| formula | space group | case | theory | remark | result |
|---|---|---|---|---|---|
| o-HfO$_{2}$ | Pca2$_{1}$ | $\mathrm{W_{Hf}}$ center, lowest-energy structure taken separately for each charge | DD-r2SCAN | not checked against measurements | relaxation volume in charge state +2 with the Fermi level at the valence band maximum -4.5 Å³; relaxation volume in charge state +2 with the Fermi level at the conduction band minimum -0.8 Å³; strain derivative of the defect formation energy, dE_f/dε, for biaxial tension in the (001) plane, q = +2, E$_{F}$ at the VBM 71 meV/%; strain coefficient of the formation energy for uniaxial stress along [100], tension positive, charge state q = +2, E$_{F}$ = VBM -36 meV/% |
| non-crystalline InGaZnO$_{4}$ with 6.9 surface OH groups per square nanometer | - | reaction MoO2Cl2 → MoO2Cl* + Cl* at a full inhibitor layer of butanethiol (bound by BuSH + OH* → C4H9S* + H2O; 5.2 per nm²), lateral cell area: 1.16 nm² | optB88-vdW//r2SCAN+rVV10 | not checked against measurements; one patch of a glass that a learned potential made; the slab has a lower form | adsorbed-product state energy with respect to the isolated reactants 0.03 eV |
| Ti$_{2}$AlC | P6$_{3}$/mmc | boron hopping between interstitial positions | PBEsol on rescaled r2SCAN geometries | not checked against measurements | classical energy barrier to three-dimensional migration (no ZPE) 2.80 eV; ZPE-corrected 3D migration barrier (ZPE from r2SCAN) 2.85 eV |
| R3m-phase InGaZnO$_{4}$ doped on the Ga site at Sn/(Sn + Ga) = 25 at.% (3.1×10²¹ Sn atoms/cm³) | - | crystal with Ga and Zn segregated by layer, superlattice of neutral dopant atoms, dopant-free r2SCAN cell parameters | r2SCAN meta-GGA | not checked against measurements | mean linear strain ε$_{lin}$ if the fixed-cell constraint were released 1.233 %; c-axis lattice strain upon cell relaxation 0.790 %; eigenstrain perpendicular to the c axis 1.454 %; Δa/a per unit doping concentration 4.02 Å³; computed energy gap change attributable purely to doping-induced lattice strain -0.131 eV |
| α-quartz SiO$_{2}$ | P3$_{2}$21 | $\mathrm{Cu_{Si}}$ center, lowest-energy structure taken separately for each charge | HSE06 hybrid DFT | the supercell may bias an open shell's anisotropy; not checked against measurements | lowest eigenvalue of the elastic dipole tensor in charge state 0 (positive for lattice expansion) -1.8 eV; intermediate eigenvalue of the elastic dipole tensor in charge state 0 (positive for lattice expansion) -0.2 eV; largest eigenvalue of the defect force-dipole tensor at charge 0 (positive when the defect expands the lattice) 2.2 eV |
| diamond cubic Si | Fd-3m | interstitial Au, net spin 1 μB at charge 0 and 0 μB at charge -1, in a metastable form at charge -1 | HSE06 hybrid DFT | one charge is never the lowest (negative U); such values missed their lab check | E(q = 0, R$_{eq}$ of q = -1) − E(q = 0, R$_{eq}$ of q = 0) 0.01 eV; Huang–Rhys factor on the q = 0 potential energy surface, starting from the q = -1 structure 0.23; accepting-mode phonon energy ħΩ for charge state 0, along the 0/-1 configuration coordinate 34 meV; E(q = -1, R$_{eq}$ of q = 0) − E(q = -1, R$_{eq}$ of q = -1) 0.01 eV; Huang–Rhys factor on the q = -1 potential energy surface, starting from the q = 0 structure 0.22; accepting-mode phonon energy ħΩ for charge state -1, along the 0/-1 configuration coordinate 33 meV |
| uncovered (0001) face of ruthenium | - | surface Ru atom (bonded to H and 9 Ru, and to S of the adsorbate; 0.1 Å above the adsorbate-free surface's top heavy atom) beside reacted MeSH (split into CH3S (on Ru) and H (on Ru)), areal coverage of 0.99 per square nanometer | r2SCAN ΔSCF on r2SCAN+rVV10 geometries | its lab check passed, but had no case like this; other products may be lower | Ru 3d5/2 BE (vs. E$_{F}$, one-point calibration to experiment) 279.78 eV; Ru 3d5/2 binding energy shift relative to the substrate peak -0.21 eV; initial-state contribution to the Ru 3d5/2 core-level shift relative to the substrate peak -0.20 eV; Ru 3d5/2 XPS shift due to final-state effects, measured from the substrate's own peak -0.01 eV |
| TiC | Fm-3m | B trapped at a vacancy of Ti, B next to 4 C, host C displaced off the lattice sites | r2SCAN meta-GGA | - | closest B-C contact 1.61 Å; off-center displacement of B from the vacancy at the nearest ideal Ti site 0.81 Å; distance from B to the nearest C vacancy 2.7 Å |
| Ni-doped Mo(110) with 0.25 ML Ni substituted in the surface layer | - | - | r2SCAN+rVV10 | the program warned about an electronic state; the added element's arrangement is assumed | d-band center of surface-layer Mo relative to the Fermi level -0.20 eV; d-band center of surface-layer Ni relative to the Fermi level -1.55 eV |
| aqueous oxidation of the Si-As bond of SiH2(OH)-AsH2 (a cluster model of arsenic-doped silicon) by peracetic acid | - | stepwise oxidative pathway, 1 M etchant, 3 added explicit waters | ωB97M-V/C-PCM//B3LYP-D4 | this method missed its lab check; B3LYP-D4 and ωB97M-V disagree, so the saddle may be misplaced | free energy of activation ΔG$_{act}$ (25 °C, max. rise from reactants or any prior minimum) 98.3 kJ/mol; log10 of the Eyring rate constant per bond (s⁻¹) at 25 °C and 1 M etchant -4.4 |
| Ir(111) surface with a 1/4 ML (2×2) oxygen overlayer in fcc hollow sites | - | N atom (bonded to 2 C and Zr; N-C 1.37 to 1.45 Å, N-Zr 2.15 Å; one of 2 alike) of intact adsorbed ZrCp(NMe2)3, areal coverage of 0.98 per square nanometer | PBEsol ΔSCF on r2SCAN+rVV10 geometries | its lab check passed, but had no case like this | N 1s BE (vs. E$_{F}$, one-point calibration to experiment) 397.58 eV |
| the reaction Al(N(CH3)2)F* → Al(N(CH3)2)* + F* on Al-terminated Al3Ti(110) | - | - | optB88-vdW//rev-vdW-DF2 | this method puts whole depositions too far uphill | ΔE$_{rxn}$ (species adsorbed separately) 0.95 eV |